First-principles data

- ZnK2MgH2F4 [I4/mmm]: PBEsol bulk modulus 42 GPa
- PdHf3 [P4/mmm]: PBEsol bulk modulus 134 GPa
- ScRbF2BrCl [I4/mmm]: PET-MAD-S 1.6 (machine-learned potential) bulk modulus 42 GPa
- Al3Cu4W [I4/mmm]: SevenNet-l3i5 (machine-learned potential) bulk modulus 154 GPa
- ordered ZnS0.25Te0.75 [I-42m]: PET-MAD-S 1.6 (machine-learned potential) bulk modulus 52 GPa
- AgZn2AlTe4 [I-42m]: PET-OMat-S (machine-learned potential) bulk modulus 42 GPa
- Ti4FeNi [P4/mmm]: EAM (force field) bulk modulus 122 GPa
- NiPTe [P3m1]: BEEF-vdW bulk modulus 44 GPa
- ordered Sn0.3Si0.7 [I-4m2]: MACE-MPA-0 (machine-learned potential) bulk modulus 73 GPa
- Cd2NiCo [P4/mmm]: PBEsol bulk modulus 130 GPa
- CoRu3Nb2 [R-3m]: r2SCAN bulk modulus 270 GPa
- PtTaSi [Pnma]: PBEsol bulk modulus 244 GPa
- Ga3ZnSr2 [Cm]: PET-OMat-S (machine-learned potential) bulk modulus 38 GPa
- Ga2ZnRu3 [P4/mmm]: PBEsol bulk modulus 220 GPa
- Sr3OS2 [P-3m1]: LDA bulk modulus 68 GPa
- LaAuZn2 [R3m]: MACE-MPA-0 (machine-learned potential) bulk modulus 57 GPa